First-principles data

rVV10 predicts that the MoTi4 (101) surface (space group I4/m) (8.7 Å slab) (remark: doubtful: it includes the strain energy of another functional's geometry) has an E_surf of 2.31 J m-2.
r2SCAN meta-GGA gives a Te atom occupying a S lattice site (Te_S) in Pd3S (space group Cmcm) (with 25% tellurium) a near-Fermi-level density of states (DOS, window half-width ≈ 0.4 eV) of 0.507 states/eV per atom.
HSE06+D3(BJ) gives a vanadium atom occupying a Sn lattice site (next to 4 S and 2 Se) in Nb2S6Se4Sn3 (space group P1) (1 of 6 replaced) (remark: doubtful: the moment doesn't fit the electron count, so bands are partly filled on this k-mesh) a net magnetic moment of the simulation cell (spin only) of 2 Bohr magnetons and a largest atomic spin magnetic moment of 1.857 Bohr magnetons.
DFT (PBEsol) gives a neutral Co-on-Na antisite in Na2CoSe2 (space group Ibam) (30-atom cell) (remark: not the ground state) a mean outward relaxation of the nearest neighbours around the defect of -0.083 angstrom and a largest atomic shift in the host crystal of 0.516 angstrom.
r2SCAN meta-GGA predicts that the Al4Cu2Ir2Ru (100) surface (space group I-4m2) (8.1 Å slab) has an E_surf of 0.44 J m-2.
HSE06 hybrid DFT predicts that the Al3Y4Zn (110) surface (space group P4/mmm) (5.0 Å slab) (remark: doubtful) has a near-Fermi-level density of states (DOS, window half-width ≈ 0.2 eV) of 0.593 states/eV per atom.
r2SCAN meta-GGA gives the (100) surface of Co2Al (space group Cmmm) (8.0 Å film) a net magnetic moment μ of 0.89 μB/atom.
PBEsol+DMFT gives a Pb atom occupying a W lattice site (Pb_W) in χ-Co3W (1 of 6 replaced) a largest screened d-shell local moment in the paramagnetic phase of 0.265 Bohr magnetons and a largest instantaneous d-shell magnetic moment of 1.472 Bohr magnetons.
DFT (PBEsol) predicts that MoNi5 (space group Cmmm) has a volume of 11.1 Å³/atom.
MGGAC gives a (001) film of La2SnO (about 9 Å thick (on the ordered crystal's own axes), with Y for the outermost La) (remark: doubtful) a vacuum work function of 3.97 eV.
r2SCAN meta-GGA gives CaCu2O3 (space group Pmmn) a near-Fermi-level density of states (DOS, window half-width ≈ 0.4 eV) of 0.274 states/eV per atom.
DFT (PBEsol) gives Co substituting for Li in LiScHf2O6 (space group R3) (1 in 4) a net magnetic moment of the simulation cell (spin only) of 2 Bohr magnetons and a largest atomic spin magnetic moment of 1.943 Bohr magnetons.
HSE06 hybrid DFT predicts that the GeSi5 (001) surface (space group P2/c) (H-terminated 12.3 Å slab) (remark: doubtful: the cells may differ in a second way, such as a distortion that only some of them made, so their differences needn't come from the stated change) has an ionization potential (IP) of 5.36 eV.
r2SCAN+rVV10 predicts that Co5IrNb2 (space group I4/mmm) has a formation energy of -0.10 eV atom⁻¹.
TASK gives Cu substituting for Mg in MgLa2O4 (space group Cmce) (1 in 4) a calculated maximum bandgap in the neighbourhood of the Fermi energy of 1.728 eV and a calculated energy gap between occupied and unoccupied states of 1.728 eV.
r2SCAN meta-GGA gives an Ag atom occupying a Zn lattice site (Ag_Zn) (site 1 of 2) in La4Si5Zn3 (space group P-6m2) (1 of 9 replaced) (remark: doubtful) a substitution energy of 0.45 eV.